- ferrous niobate (FeNb$_2$O$_6$) (space group C2/m), (010) face, 7.5-Å-thick slab: r2SCAN electron affinity χ 3.21 eV
- Li3PTe2Se2 (space group Pc): PBEsol longitudinal acoustic velocity (polycrystalline average) 2.824 km s⁻¹, isotropic aggregate V$_S$ 1.231 km s⁻¹, Debye temperature from elastic constants 140.6 K
- Ca$_2$Hf$_3$O$_8$ (space group C2/m): LDA computed minimum vertical band gap 4.261 eV
- CoCu$_3$ (space group P-6m2): MACE-MPA-0 (machine-learned potential) (remark: without LO-TO splitting) highest phonon wavenumber at q = 0 (without LO–TO splitting) 237 1/cm
- YNbN$_2$ (space group Pnma): r2SCAN volume per atom 12.6 Å³ per atom
- Ti$_5$In$_2$Sb (space group I4/mmm), (100) face, 4.1-Å-thick slab: PBEsol near-Fermi-level density of states (DOS, window half-width ≈ 0.2 eV) 1.141 states/eV per atom
- half-Heusler YbPdBi, (110) face, 11.7-Å-thick slab: HSE03 work function Φ 3.83 eV
- Hf3ZrSe7Te (space group P3m1), neutral Hf vacancy (site 2 of 3), 36-atom cell: r2SCAN near-Fermi-level density of states (DOS, window half-width ≈ 0.4 eV) 0.304 states/eV per atom
- In$_2$Ag$_{12}$AlGa (space group I4/mmm): PBEsol volume per atom 17.0 Å³ per atom
- TaTiMn$_4$Al$_2$ (space group P4/mmm): RPA@PBEsol (remark: doubtful: it includes the strain energy of another functional's geometry) formation energy referenced to the Fm-3m phases of TiMn$_2$Al and TaMn$_2$Al -8.716 meV/atom
- CoNi (space group C2/m), (001) face, 15.1-Å-thick slab: PBEsol surface formation energy 2.62 J/m2
- ScTiIrNi (space group F-43m), (110) face, 10.9-Å-thick slab: r2SCAN+rVV10 work function Φ 3.94 eV
- RbNbAsO$_5$Cl (space group P4/nmm), (100) face, 6.7-Å-thick slab: PBEsol surface formation energy 0.35 J/m2
- BaLa3 (space group R-3m): PET-OMAD-S (machine-learned potential) stiffness matrix element C44 2.95 GPa, Hill-averaged Poisson ratio 0.398, longitudinal acoustic velocity (polycrystalline average) 1.942 km s⁻¹, isotropic aggregate V$_S$ 0.799 km s⁻¹, Debye temperature from elastic constants 79.98 K
- Fr$_2$Pd$_3$Te$_4$ (space group Fmmm): PBEsol (remark: without LO-TO splitting) highest phonon wavenumber at q = 0 (without LO–TO splitting) 217 1/cm
- Cu$_7$BiO$_{12}$ (space group Im-3), neutral V$_{Cu}$ defect (6-fold site), 40-atom simulation cell: MS-B86bl near-Fermi-level density of states (DOS, window half-width ≈ 0.4 eV) 0.442 states/eV per atom
- Pb$_4$SnSTe$_4$ (space group Cm), (010) face, 4.6-Å-thick slab: PBEsol surface formation energy 0.25 J/m2
- HfTiMoNi (space group P4mm): PBEsol Debye temperature from elastic constants 313.6 K
- purple plague (gold dialuminide) (space group Fm-3m), (311) face, 12.7-Å-thick slab: HSE06 computed E$_{gap}$ 0.00 eV; vs expt.: bulk AuAl2 (Fm-3m): band gap 0 eV (a metal, no gap)
- CaMg$_2$MnSe$_4$ (space group Fmmm), Bi$_{Se}$ defect (next to 1 Ca, 4 Mg and 1 Mn), 1 out of 16: PBEsol energy of substitution 3.04 eV
- In$_3$GaP$_3$As (space group Amm2), neutral V$_{P}$ defect (next to 4 In), 32-atom simulation cell: HSE06 (remark: doubtful: a missing or small moment may come from starting with too little spin, or none) computed width of the largest electronic gap close to E$_F$ 0.922 eV, total magnetic moment per cell 0.000 μB, maximum local spin moment 0.000 μB
- MgCeNi$_4$ (space group F-43m), Fe$_{Ni}$ defect, 1 out of 32: r2SCAN energy of substitution 0.80 eV
- CdCoO$_2$ (space group P4/mmm): RPA@r2SCAN (remark: doubtful: it includes the strain energy of another functional's geometry) formation energy referenced to the Fm-3m phases of CdO and CoO 140.4 meV/atom
- Mg$_3$Ir$_2$ZnSi$_2$ (space group P3m1), Mn$_{Mg}$ defect (next to 4 Ir, 4 Mg and 3 Si), 1 out of 12: PBEsol near-Fermi-level density of states (DOS, window half-width ≈ 0.4 eV) 0.284 states/eV per atom, spin polarisation in the vicinity of the Fermi level 6.98 %, total magnetic moment per cell 3.883 μB, maximum local spin moment 3.666 μB